Calculated properties

DFT-HSE06 gives F2 Nb1 O8 Ti2 V1 (space group Cm, monoclinic) a density of 3.197 g/cm³, a mean distance to the nearest neighbour of 1.803 Å, a lattice constant a of 8.891 Å, a lattice constant b of 6.704 Å, a lattice constant c of 8.269 Å and a β of the conventional cell of 121.3 °.
DFT-HSE06 gives PbZn3Se3Te (space group Pmm2) a density of 5.650 g/cm³, a mean distance to the nearest neighbour of 2.552 Å, a lattice constant a of 4.206 Å, a lattice constant b of 8.726 Å, a lattice constant c of 6.149 Å and a mean distance from the Zn site to its 4 nearest neighbours of 2.552 Å.
DFT-r2SCAN predicts that Sn3C2Si3 (space group P3m1) has a density of 5.222 g/cm³, a mean distance to the nearest neighbour of 2.147 Å, a lattice constant a of 3.115 Å, a lattice constant c of 17.58 Å and a mean distance from the C site to its 4 nearest neighbours of 1.939 Å.
DFT-HSE06 predicts that P2 Sc4 Se3 (space group C2/m, monoclinic) has a density of 3.894 g/cm³, a mean distance to the nearest neighbour of 2.576 Å, a lattice constant a of 12.80 Å, a lattice constant b of 3.870 Å, a lattice constant c of 9.671 Å and a β of the conventional cell of 121.6 °.
DFT-r2SCAN predicts that Ni3 V2 Zn1 (space group P4/mmm, tetragonal) has a density of 8.182 g/cm³, a mean distance to the nearest neighbour of 2.530 Å, a lattice constant a of 2.549 Å, a lattice constant c of 10.72 Å and a mean distance from the Ni site to its 12 nearest neighbours of 2.542 Å.
DFT-r2SCAN gives Bi2Al3P3S3 (space group Pmm2) a density of 4.021 g/cm³, a mean distance to the nearest neighbour of 2.395 Å, a lattice constant a of 4.023 Å, a lattice constant b of 12.80 Å, a lattice constant c of 5.518 Å and a mean distance from the Bi site to its 4 nearest neighbours of 2.731 Å.
DFT-r2SCAN predicts that PtSiGe (space group Imma) has a density of 9.611 g/cm³, a mean distance to the nearest neighbour of 2.513 Å, a lattice constant a of 5.860 Å, a lattice constant b of 11.98 Å and a lattice constant c of 5.824 Å.
DFT-PBEsol predicts that Co3 Fe3 Ni2 (space group P4mm, tetragonal) has a density of 8.865 g/cm³, a mean distance to the nearest neighbour of 2.404 Å, a lattice constant a of 2.836 Å, a lattice constant c of 10.75 Å and a mean distance from the Ni site to its first shell of neighbours of 2.522 Å.
DFT-PBEsol gives sederholmite (NiSe) a density of 7.750 g/cm³, a mean distance to the nearest neighbour of 2.465 Å, a lattice constant a of 3.651 Å, a lattice constant c of 5.109 Å and a mean distance from the Ni site to its 6 nearest neighbours of 2.465 Å. In the lab, it shows a density of 7.2 g/cm³ (hexagonal, 298 K) and a = 3.661, c = 5.356 Å (NiAs type (β), 293 K, Ni-rich phase boundary, cooled from 550 °C, X-ray powder diffraction).
DFT-r2SCAN predicts that B2 Ga1 In4 N7 (space group Imm2, orthorhombic) has a density of 6.531 g/cm³, a mean distance to the nearest neighbour of 1.859 Å, a lattice constant a of 3.199 Å, a lattice constant b of 22.95 Å, a lattice constant c of 4.492 Å and a mean distance from the N site to its first shell of neighbours of 1.936 Å.
DFT-r2SCAN gives Mn2Au4Ni3 (space group C2/m) a density of 13.64 g/cm³, a mean distance to the nearest neighbour of 2.638 Å, a lattice constant a of 8.562 Å, a lattice constant b of 3.945 Å, a lattice constant c of 8.108 Å and a β of the conventional cell of 107.4 °.
DFT-r2SCAN predicts that CaGeS2 (space group Fd-3m) has a density of 3.366 g/cm³, a mean distance to the nearest neighbour of 2.778 Å, a lattice constant a of 11.18 Å and a mean distance from the S site to its 6 nearest neighbours of 2.794 Å.
DFT-PBEsol gives Hf1 S8 Si1 Ti1 Zr1 (space group I-4, tetragonal) a density of 4.442 g/cm³, a mean distance to the nearest neighbour of 2.298 Å, a lattice constant a of 5.937 Å, a lattice constant c of 12.77 Å and a mean distance from the S site to its first shell of neighbours of 2.409 Å.
DFT-PBEsol predicts that Co3 Fe1 Mn1 Ni3 (space group Cccm, orthorhombic) has a density of 9.094 g/cm³, a mean distance to the nearest neighbour of 2.457 Å, a lattice constant a of 6.957 Å, a lattice constant b of 7.002 Å and a lattice constant c of 6.952 Å.
DFT-r2SCAN predicts that Li5HF4 (space group C2/m) has a density of 2.347 g/cm³, a mean distance to the nearest neighbour of 1.983 Å, a lattice constant a of 9.352 Å, a lattice constant b of 2.814 Å, a lattice constant c of 6.905 Å and a β of the conventional cell of 119.6 °.
r²SCAN+rVV10 gives V3HfSSe7 (space group Cm) a density of 5.944 g/cm³, a mean distance to the nearest neighbour of 2.477 Å, a lattice constant a of 24.90 Å, a lattice constant b of 3.471 Å, a lattice constant c of 6.096 Å and a β of the conventional cell of 103.7 °.